Simulation summary

neutral Ti atom interacting with a neutral Te atom in vacuum, collision treated classically, repulsive wall only, lowest state found, as a function of relative translational energy by scalar-relativistic CCSD(T) (remark: not checked against measurements; less sure, as one determinant describes the pair poorly) -> momentum-transfer cross section (at 100 eV) 4.78 Å², momentum-transfer cross section (at 300 eV) 2.89 Å², momentum-transfer cross section (at 1000 eV) 1.47 Å², momentum-transfer cross section (at 3000 eV) 0.751 Å²